According to rev-vdW-DF2, Cl in a subsurface interstitial site below the N-terminated (101̄1) face of TaN in the ε phase (1.2 Cl atoms/nm², most stable site 2.15 to 4.3 Å deep) (remark: metastable, as a structure with a displaced host atom lies lower) has a signed vertical distance of Cl above the clean slab's top atoms of -4.45 Å, a distance between Cl and the closest Ta atom of 2.21 Å, a distance between Cl and the closest N atom of 2.41 Å and an AIM atomic charge q_Cl of -0.61 e.